{"formula": "Be_Ta in a-Ir₄₅Ta₅₅", "case": "arithmetic mean over sites", "xc": "RPBE on r2SCAN geometries", "remark": "the same calculation in r2SCAN missed its lab check; a learned potential made the glass; only 2 sites gave a value; sites were chosen for an easy hop of the host's atom", "vacancy-hop activation energy relative to Ta self-diffusion (migration barrier difference minus binding energy) [eV]": 0.77}
{"formula": "a-InGaZnO (In:Ga:Zn = 1:3:2)", "case": "Ga atom (neighbours O at 1.84, 1.85, 1.86 and 1.92 Å; nearest metal Zn at 2.82 Å; 4.86 Å from the defect) at an O vacancy with one H 3.6 Å away (charge 0; as H on metal; the missing O was bonded to 1 Ga and 3 Zn; the metals nearest to the vacant site are Zn at 1.4 Å, Ga at 1.8 Å, Ga at 3.2 Å, Zn at 3.4 Å and Ga at 3.6 Å)", "xc": "LAK on r2SCAN geometries", "remark": "not checked against measurements; a learned potential made the glass; the isotropic part lacks core polarization; this form is never the stable one in HSE06", "isotropic ⁶⁹Ga hyperfine interaction A_iso [MHz]": 70.9, "⁶⁹Ga hyperfine tensor eigenvalue closest to zero [MHz]": 67.8, "⁶⁹Ga hyperfine tensor eigenvalue of second-largest magnitude [MHz]": 67.9, "⁶⁹Ga hyperfine tensor eigenvalue of greatest magnitude [MHz]": 77.0}
{"formula": "monoclinic HfO2", "sg": "P21/c", "case": "Ba on Hf's site next to W on Hf's site, charge +1, spin 1/2, about C1 symmetry, nucleus: Ba with 8 O at 2.41 to 3.27 Å, part of the defect, 4.43 Å from the atom with the most spin", "xc": "HSE06", "remark": "a lower, rearranged state exists; the isotropic part lacks core polarization", "isotropic ¹³⁷Ba hyperfine coupling a [MHz]": 80.1, "anisotropic ¹³⁷Ba hyperfine parameter b (A∥ = a + 2b) [MHz]": 26.2}
{"formula": "rutile O₂Sn", "sg": "P4₂/mnm", "case": "ruthenium atom occupying a tin lattice site, charge +1, spin 3/2, about D2h symmetry, nucleus: Ru with 6 O at 1.95 to 1.98 Å, part of the defect and with the most spin", "xc": "r2SCAN on HSE06 geometries", "remark": "transition-metal guests' couplings missed their lab check; the orbital term is left out, and may be large", "¹⁰¹Ru isotropic hyperfine constant [MHz]": 63.0, "axial component b of the ¹⁰¹Ru hyperfine tensor (A∥ = A_iso + 2b) [MHz]": -1.16}
{"formula": "amorphous In-Zn oxide (In:Zn = 1:3)", "case": "O atom (bonded to 2 In and 2 Zn at 2.02 to 2.31 Å), defect-free, quenched sample 6", "xc": "r²SCAN", "remark": "such values missed their lab check; a learned potential made the glass", "¹⁷O QCC (C_Q) [MHz]": 3.79, "quadrupolar asymmetry parameter ηQ": 0.77}
{"formula": "bare TiN(100)", "case": "Si atom (in C4H12NSi; bonded to 2 H and N, and to N of the surface) of the adsorbed product of the step SiH2(NHtBu)2 → SiH2(NHtBu)* + NHtBu*, coverage 0.86 per nm²", "xc": "PBEsol ΔSCF on r2SCAN+rVV10 geometries", "remark": "not checked against measurements; the program warned about the relaxation's electronic state; the product may have lower forms; the hole is probably overscreened in this small cell", "core-level Si 2p3/2 binding-energy shift (relative to Si bonded to 2 H and 2 N in gaseous SiH2(NHtBu)2, after adding the adsorbate-free surface's work function) [eV]": -1.42}
{"formula": "α-quartz SiO₂(0001) terminated by geminal silanols at 9.7 per nm²", "case": "reaction O-H* + AlMe3 → O-AlMe2* + CH4 (first ligand exchange), A = 1.44 nm² per surface cell", "xc": "transition-state theory on r2SCAN+rVV10", "remark": "this method missed its lab check on barriers", "log₁₀ of the first-order rate constant for reaction from the adsorbed state, in s⁻¹, at 400 °C": 8.6}
{"formula": "Si₀.₅Ge₀.₅(100)-2×1 passivated with one chlorine atom per dimer atom", "case": "one impact of a neutral 15 eV Ar atom, θi = 0°, aim point 0.1 Å off the centre of the largest gap between the top atoms, impact parameters 1.85 Å to Ge (1.2 Å below the top) and 0.23 Å to Ge (2.5 Å below the top), T = 0 K, depth zero at the host's topmost atom and positive inward", "xc": "r2SCAN molecular dynamics", "remark": "one trajectory, not a mean", "kinetic energy (KE) of the bombarding particle after 48.1 fs [eV]": 13.77, "kinetic energy (KE) of the bombarding particle after 56.2 fs [eV]": 11.41, "kinetic energy (KE) of the bombarding particle after 71.6 fs [eV]": 1.79, "kinetic energy (KE) of the bombarding particle after 101.1 fs [eV]": 1.97, "kinetic energy (KE) of the bombarding particle after 155.1 fs [eV]": 2.91, "kinetic energy (KE) of the bombarding particle after 191.1 fs [eV]": 3.06}
{"formula": "CH₃OH* → CH₃* + OH* on C₂H₅-precovered Ru(101̄5) (5.9 C₂H₅/nm²)", "case": "in-plane cell area 1.35 nm²", "xc": "r2SCAN+rVV10//rev-vdW-DF2", "remark": "the same calculation in rev-vdW-DF2 missed its lab check on clean surfaces' barriers; the layer has a lower arrangement that the search missed; the search may have missed a lower arrangement of the layer", "activation barrier relative to the adsorbed reactant [eV]": 1.55, "transition-state energy referenced to the vapour-phase reactant [eV]": 0.83}
{"formula": "near-interface Al_In plus F in an a-HfO₂/a-In₂O₃ stack", "case": "3.0 Å into the a-In₂O₃ from interface 1", "xc": "HSE06", "remark": "one site in one model; the glass itself may hold the carrier; includes a wider rearrangement of the stack; involves a charge at which the stack's own anions bond to each other; this method missed its lab check", "Fermi level above the amorphous In₂O₃ VBM at which charge states +1 and -1 have equal formation energy [eV]": 1.34}
{"formula": "alpha-Al2O3", "sg": "R-3c", "case": "Ca on Al's site next to Ge on Al's site, charge +2, spin 1, about C1 symmetry, nucleus: Al with 6 O at 1.80 to 2.15 Å, 5.86 Å from the atom with the most spin", "xc": "PBEsol on HSE06 geometries", "remark": "the isotropic part lacks core polarization", "a_iso(²⁷Al) [MHz]": -7.08, "²⁷Al anisotropic hyperfine constant b (A∥ = a + 2b) [MHz]": 0.08}
{"formula": "Ni(iPr-dad)2 adsorbed on Al-terminated Ni2Al3(10-11)", "case": "iPr-dad: 1,4-diisopropyl-1,4-diazabutadiene", "xc": "RPBE//rev-vdW-DF2", "remark": "the same calculation in rev-vdW-DF2 missed its lab check", "adsorption energy E_ads (negative = bound) [eV]": -0.09, "ΔE_form (ref. Ni(s), CH₄(g), NH₃(g), H₂(g)) [eV]": 19.41}
{"formula": "reaction AlH3(N(CH3)3)* → AlH2(N(CH3)3)* + H* on Al/Ir-terminated IrAl(110) precovered with 9.8 F per nm²", "case": "in-plane cell area 1.02 nm²", "xc": "harmonic transition-state theory on r2SCAN+rVV10//rev-vdW-DF2", "remark": "the same calculation in rev-vdW-DF2 missed its lab check on clean surfaces' barriers; the surface itself rearranges; a bond is so stretched that an adsorbate may be little more than its pieces; the layer rearranges into a lower form than its reference; it may split as it lands; the layer has a lower arrangement that the search missed; counts from the reactant's rearranged layer; the top may be too high, as its layer is in a higher form than the reactant's; the search may have missed a lower arrangement of the layer; may include a further rebuilding of the surface; may be too fast, as any rise to the separated fragments isn't counted", "base-10 logarithm of the forward reaction rate constant in s⁻¹ at 200 °C": 6.9, "base-10 logarithm of the forward reaction rate constant in s⁻¹ at 300 °C": 8.0, "base-10 logarithm of the forward reaction rate constant in s⁻¹ at 400 °C": 8.8}
{"formula": "indium zinc oxide (amorphous, 1 In per 5 Zn)", "case": "H atom (neighbours Zn at 1.80 Å (which has 3 O), Zn at 1.81 Å (3 O), Zn at 1.89 Å (3 O); nearest O at 2.76 and 2.81 Å) at an O vacancy holding two H (charge +2; as one H on metal and a hydroxyl; the missing O was bonded to 4 Zn; nearest metals Zn at 1.7 Å, Zn at 2.0 Å, Zn at 2.2 Å, Zn at 2.6 Å and In at 3.1 Å)", "xc": "LAK on r2SCAN geometries", "remark": "such values missed their lab check, which had only other elements; a learned potential made the glass; includes a lasting rearrangement of the glass", "C_Q (e²qQ/h) of ²H [MHz]": -0.032, "quadrupolar asymmetry parameter ηQ": 0.33}
{"formula": "the reaction SiF2* → SiF* + F* on Mo/Si-terminated tetragonal MoSi2(110)", "xc": "rev-vdW-DF2", "remark": "this method missed its lab check", "activation barrier relative to the adsorbed reactant [eV]": 0.90, "transition-state energy referenced to the vapour-phase reactant [eV]": -1.22}
{"formula": "Ni_n cluster (n = 4) on a clean wurtzite ZnO(101̄0) slab", "case": "most stable horizontal arrangement", "xc": "r2SCAN+rVV10", "remark": "the program warned about an electronic state; the flat form isn't level", "minimum Ni–Ni distance within the cluster [Å]": 2.26, "minimum distance to surface O atoms [Å]": 1.87, "cluster charge by Bader (QTAIM) partitioning [e]": 0.78, "sum of the Hirshfeld spin moments of the cluster atoms [μ_B]": 1.3, "adhesion energy relative to the free cluster frozen in its supported geometry (positive = bound) [eV]": 6.50}